DFT results

Compound & Symmetry & Theory & Remark & Result \\
\hline
Sn$_3$InMg$_5$ & P6$_3$/mcm & DFT (r2SCAN) & - & interband ε$_2$ at 0.5 eV 127; interband ε$_2$ at 0.75 eV 110; interband ε$_2$ at 1 eV 76; interband ε$_2$ at 1.25 eV 60; interband ε$_2$ at 1.5 eV 43; interband ε$_2$ at 2 eV 27 \\
RhInBa$_3$O$_6$ & R$\bar{3}$c & DFT (r2SCAN) & - & B/G ratio 2.15; longitudinal wave speed c$_L$ 5.10 km s⁻¹; S-wave velocity V$_S$ 2.73 km s⁻¹; average sound velocity 3.05 km s⁻¹; Debye characteristic temperature 362 K; κ$_{ph}$,min 0.94 W/(m K) \\
RhPtGa4 & I41/amd & DFT (r2SCAN) & - & electronic density of states at the Fermi level N(E$_F$) 0.39 per eV per atom \\
Zn$_2$IrNi$_9$ & P4/mmm & DFT (r2SCAN) & - & closest Ni–Zn contact distance 2.48 angstrom; NN Ni–Ni separation 2.50 angstrom; closest Ni–Ir contact distance 2.52 angstrom \\
InPt$_2$Sc$_4$ & P6$_3$/mmc & DFT (r2SCAN) & - & wavelength of the reflectance dip 430 nm; reflectance at the dip 36 % \\
double perovskite CrCa$_2$SbO$_6$ & - & r2SCAN+U & - & B/G ratio 1.78; longitudinal wave speed c$_L$ 7.81 km s⁻¹; S-wave velocity V$_S$ 4.43 km s⁻¹; average sound velocity 4.93 km s⁻¹; Debye characteristic temperature 650 K; κ$_{ph}$,min 1.8 W/(m K) \\
Sn$_2$Al$_2$Ba & P4/nmm & DFT (r2SCAN) & - & cell volume per atom 27.6 Å^3/atom \\
Tl$_3$LiNa$_2$I$_6$ & C2/m & r2SCAN+rVV10 & - & avg. Bader vol. (Na) 10.2 Å3; avg. Bader vol. (Li) 4.5 Å3; avg. Bader vol. (Tl) 33.2 Å3; avg. Bader vol. (I) 51.4 Å3 \\
VTi$_6$Te$_2$ & P$\bar{6}$2m & DFT (r2SCAN) & - & avg. Bader vol. (Ti) 13.5 Å3; avg. Bader vol. (V) 22.2 Å3; avg. Bader vol. (Te) 29.2 Å3 \\
Ga$_3$Zn$_4$Ag & C2/m & DFT (r2SCAN) & - & bulk modulus K 70 GPa \\
Rh2MnGe & P4/mmm & DFT (r2SCAN) & - & absorptive part ε$_2$ of the interband dielectric function averaged from 800 to 2500 nm 33 \\
FrTlS$_2$O$_8$ & R$\bar{3}$ & r2SCAN with spin–orbit coupling & - & r2SCAN band gap with spin-orbit coupling 3.10 eV \\
C12H16Cs2N12O16Zn & C2/m & r2SCAN+rVV10 shifted to the HSE06 gap & - & refractive index n for 589 nm light polarised at 21° to the c axis 1.46; real part of the refractive index for E ∥ b at 589 nm 1.77; index of refraction at 35° to the a-axis for a wavelength of 589 nm 1.80 \\
NpInY$_2$O$_8$ & Cmmm & DFT (r2SCAN) & - & mean Bader charge on yttrium atoms 2.28 e; mean Bader charge on indium atoms 1.98 e; mean Bader charge on neptunium atoms 2.96 e; mean Bader charge on oxygen atoms -1.19 e \\
CrNiAl12 & Amm2 & DFT (r2SCAN) & - & largest sphere-integrated spin magnetisation 0.90 μ_B \\
AgBi2US6 & R3 & hybrid DFT (HSE06) & - & theoretical direct gap E$_g$^dir 2.31 eV \\
Ru$_2$La$_5$Ge & I4/mcm & DFT (r2SCAN) & - & absorptive part ε$_2$ of the interband dielectric function averaged from 800 to 2500 nm 39 \\
FeCr$_3$Hf$_2$ & C2/m & DFT (r2SCAN) & - & Hf local moment -0.27 μ_B; Fe local moment 2.20 μ_B \\
InMgY$_3$ & Cmcm & DFT (r2SCAN) & - & elastic modulus c$_{44}$ 55.0 GPa; elastic modulus c$_{55}$ 20.5 GPa; elastic modulus c$_{66}$ 54.5 GPa \\
ZnSr$_2$As$_2$ & Cmc2$_1$ & r2SCAN+rVV10 & - & linear pressure coefficient of E$_g$ 57.5 meV/GPa; theoretical derivative of the band gap with respect to ln V -2.72 eV; theoretical change in the smallest direct energy gap per unit volumetric strain -2.72 eV; bulk modulus 47.3 GPa \\
NaBaInTe3 & P21/m & r2SCAN+rVV10 & - & closest In–Te contact distance 2.76 angstrom; closest Na–Te contact distance 3.10 angstrom; closest Ba–Te contact distance 3.47 angstrom \\
Y(HSeO$_3$)(SeO$_3$)·2H$_2$O & P2$_1$2$_1$2$_1$ & r2SCAN+rVV10 & - & density of states effective mass of holes 7.2 m_0; N$_v$ at 300 K 4.8e+20 per cm³; energy offset between the first and second valence bands 0.00 eV \\
ScNbB3 & Cmcm & DFT (r2SCAN) & - & avg. Bader vol. (Sc) 9.0 Å3; avg. Bader vol. (Nb) 13.5 Å3; avg. Bader vol. (B) 10.0 Å3 \\
InNb$_2$C & R3m & DFT (r2SCAN) & metallic, and in good metals electrons carry most of the heat & κ$_{el}$ at 300 K from the Wiedemann–Franz relation 32 W/(m K); B/G ratio 1.59; longitudinal wave speed c$_L$ 6.16 km s⁻¹; S-wave velocity V$_S$ 3.60 km s⁻¹; average sound velocity 3.99 km s⁻¹; Debye characteristic temperature 474 K; κ$_{ph}$,min 1.2 W/(m K) \\
SnNi$_5$As$_2$ & Immm & DFT (r2SCAN) & metallic, and in good metals electrons carry most of the heat & B/G ratio 2.87; longitudinal wave speed c$_L$ 5.22 km s⁻¹; S-wave velocity V$_S$ 2.54 km s⁻¹; average sound velocity 2.86 km s⁻¹; Debye characteristic temperature 358 K; κ$_{ph}$,min 1.0 W/(m K) \\
FeEuCaSbO$_6$ & Pm & r2SCAN+U & - & Sb 5s orbital occupancy per atom 0.6; band center ε_5s − E$_F$ of occupied Sb states -9.95 eV; Sb 5p orbital occupancy per atom 1.0; band center ε_5p − E$_F$ of occupied Sb states -6.68 eV; O 2p orbital occupancy per atom 5.1; band center ε_2p − E$_F$ of occupied O states -4.28 eV \\
Cu$_{11}$P$_3$ & Amm2 & DFT (r2SCAN) & - & resistivity–mean free path product along the worst axis 51.1 ×10⁻¹⁶ Ω m² \\
GaIn$_5$Zn & C2/c & DFT (r2SCAN) & - & reflectivity (450 nm) 89 %; reflectivity (550 nm) 89 %; reflectivity (633 nm) 89 %; reflectivity (650 nm) 89 % \\
ZnMgBaO$_3$ & Cmcm & DFT (r2SCAN) & - & crystal density 5.70 g cm⁻³ \\
GaAg$_3$La$_6$ & P2$_1$/m & DFT (r2SCAN) & - & electronic density of states at the Fermi level N(E$_F$) 0.83 per eV per atom \\
LaFeCuAl5 & Imm2 & DFT (r2SCAN) & - & G 65.1 GPa; Young's modulus E 158 GPa; Poisson ratio 0.21; crystal density 4.66 g cm⁻³; bulk modulus 91.0 GPa; elastic anisotropy index Aᵁ 0.13 \\
Sr2ZrIrO6 & P21/c & DFT (r2SCAN) & - & mean Bader charge on strontium atoms 1.63 e; mean Bader charge on zirconium atoms 2.58 e; mean Bader charge on iridium atoms 1.80 e; mean Bader charge on oxygen atoms -1.27 e \\